First-principles data

Q: What does LDA give for the (110) surface of CoNiIn2 (P4/mmm) (8.6 Å film)?
A: The electronic DOS in a window of about ±0.2 eV centered on the Fermi energy is 0.741 states/eV per atom, the near-E_F spin polarization is -10.87 % and the maximum atom-resolved spin moment is 0.367 μB.

Q: What does rev-vdW-DF2 give for a C5 Nb1 Ta2 V2(010) slab (Immm, no. 71) (4.4 Å slab)?
A: The electronic DOS in a window of about ±0.2 eV centered on the Fermi energy is 0.471 states/eV per atom.

Task: estimate the GGA-PBE result for a Ge1 Ni2 Si1(100) slab (P2₁, no. 4) (9.3 Å slab).
Answer: electronic DOS in a window of about ±0.2 eV centered on the Fermi energy 0.413 states/eV per atom

Task: estimate the LDA result for an alpha-Bi₂Pd(001) slab (C2/m, no. 12) (11.2 Å slab) (remark: doubtful).
Answer: electronic DOS in a window of about ±0.2 eV centered on the Fermi energy 0.508 states/eV per atom